Compound  Symmetry  Case  Method  Remark  Result
NbAu2  P6/mmm  (10-10) surface, 12.0 Å film  DFT-r2SCAN  -  mean NN distance 2.717 angstrom; slab thickness between the outermost nuclei 10.84 angstrom; minimum distance between any two atoms 2.692 angstrom
Pt3Te8  R-3  (0001) surface, 3.6 Å film  r²SCAN+SOC  -  electron affinity (EA) 4.01 eV
Sc8AgGa2  C2/m  (110) surface, 8.9 Å film  DFT (LDA)  doubtful: it includes the strain energy of another functional's geometry  γ_surf 1.52 J/m2
orthorhombic Ag2RaSe4Sn(100) surface  #23  t_film = 10.5 Å  HISS  doubtful: it includes the strain energy of another functional's geometry  γ_surf 0.35 J/m2